## Mg5CrSi6O18 (Imm2), close pair
PBEsol results
net spin moment of the cell: 8 μB
largest spin moment on one atom: 3.206 μB
interaction energy of the pair (negative for attraction): 0.016 eV

## barium zinc pyrophosphate (BaZnP2O7) (P-1, triclinic), Sb atom occupying a Zn lattice site, 1 out of 4
r2SCAN+D3(BJ)-ATM results
net spin moment of the cell: 1 μB
largest spin moment on one atom: 0.235 μB